Computed values

Calculations on the ligand transfer F* + B(CH3)3 → CH3* + BF(CH3)2, which hands CH3 to a top Al atom (originally bonded to 2 O and 2 F) on a-Al2O3 surface, F surface density 7.2 nm⁻² (lateral cell area of 1.11 nm²) with ωB97M-V//r2SCAN+rVV10 (remark: not checked against measurements; one patch of a glass that a learned potential made; the surface is metastable, as it has a lower form) yield a reactant adsorption energy before reaction (negative means binding) of -0.50 eV, an energy change of reaction, separated reactants to products after desorption of 0.21 eV, a reaction energy before product desorption, relative to the separated reactants of -0.03 eV and a desorption energy of the product molecule of 0.24 eV.
With HSE06, we obtain for In-site P near the Al2O3/InP(001) interface with indium-terminated InP (0.4 Å into the InP from interface 1, the upper cation-terminated (001) face of InP against Al2O3, site bonded to 3 O + 2 P) (remark: one site in one model; this method missed its lab check) an isotropic P-31 hyperfine coupling of the atom with the most spin at charge state -1 of 334.1 MHz.
Calculations on the reaction Cu(CH3CH(CH2)CH3)* + H* → Cu* + CH3CH(CH3)CH3* on Al/Cu-terminated θ-CuAl2(101) with r2SCAN+rVV10//rev-vdW-DF2 (remark: the same calculation in rev-vdW-DF2 missed its lab check; a bond is so stretched that an adsorbate may be little more than its pieces; the barrier may be far too high, as the path may not begin at the reactant's lowest pose; the path may not begin at the reactant's pose) yield an E_a relative to separately adsorbed reactants of 1.19 eV.
With TASK on r2SCAN geometries, we obtain for CdTe (F-43m) with Br on 6.25% of the Te sites (9.0×10²⁰ cm⁻³) (periodic array of neutral dopants, at the undoped r2SCAN+rVV10 lattice, no spin-orbit coupling) (remark: the same calculation in HSE06 missed its lab check; the sampled k-points may miss some valleys) an upward shift of the absorption onset energy (pristine host, same electron density, uniform neutralising background) of 1.104 eV, a conductivity effective mass of the undoped host with an equal electron concentration in jellium of 0.416 mₑ and an unscreened free-carrier plasma energy of the undoped crystal with as many electrons and a uniform neutralising background of 1.73 eV.